First-principles data

rock salt ZnS with Mg on 33.3% of the cation sites, stress-free, one quasi-random Zn32Mg16S48 cell | r2SCAN+rVV10 | mean Bader charge of Zn: 1.05 e | mean Bader charge of Mg: 1.70 e | mean Bader charge of S: -1.27 e
Zn-doped polar orthorhombic ZrO2 (Pca2₁) with Zn on 3.12% of cation sites and charge-compensating vacancies on 1.56% of O sites, clamped to the polar phase's (111) plane at 0% biaxial strain, in its own lowest orientation, one quasi-random Zr31ZnO63 cell | r2SCAN+rVV10 | mean Bader charge of Zn: 1.36 e | mean Bader charge of Zr: 2.69 e | mean Bader charge of O: -1.34 e